RPA, on RPBE's structures predicts that the (0001) surface of HgTiTe2 (P63/mmc) (sites: 1) has a RPA adsorption energy of Cl of 0.23 eV.